According to r2SCAN ΔSCF on r2SCAN+rVV10 geometries, a surface Pt atom (bonded to 9 Pt, and to Ru of the adsorbate; level with the adsorbate-free surface's top heavy atom) beside the adsorbed product of the step Ru(dmbd)(CO)3 → Ru(dmbd)(CO)2* + CO* (dmbd = 2,3-dimethylbutadiene) on clean Pt(111) (at a coverage of 0.94/nm²) (remark: its lab check passed, but had no case like this; the program warned about the relaxation's electronic state; the product may have lower forms) has a Pt 4f7/2 core-level binding energy (CLBE, Fermi-level reference, aligned to one measured peak) of 71.15 eV, a Pt 4f7/2 CLS relative to the substrate component of 0.09 eV, an initial-state contribution to the substrate-referenced platinum 4f7/2 binding-energy shift of -0.08 eV and a core-hole screening contribution to the Pt 4f7/2 BE shift relative to the substrate signal of 0.17 eV.